First-principles data

clean C54 TiSi₂(001) surface, surface Ti atom (bonded to 8 Si, and to O of the adsorbate; level with the adsorbate-free surface's top heavy atom) beside intact adsorbed MeOH, adsorbed at a surface density of 0.64 × 10¹⁴ per cm²; RPBE ΔSCF on r²SCAN+rVV10 geometries (remark: its lab check passed, but had no case like this; the thin slab distorts; the surface is metastable, as it has a lower form; its calibration, in a metal, may not carry over); Ti 2p3/2 BE (vs. EF, one-point calibration to experiment): 454.01 eV
bare TiN(100), surface Ti atom (bonded to 5 N, and to C of the adsorbate; 0.1 Å above the adsorbate-free surface's top heavy atom) beside intact adsorbed butanal, coverage 0.86 per nm²; PBEsol ΔSCF on r²SCAN+rVV10 geometries (remark: its lab check passed, but had no case like this; its calibration, in a metal, may not carry over); Ti 2p3/2 BE (vs. EF, one-point calibration to experiment): 454.90 eV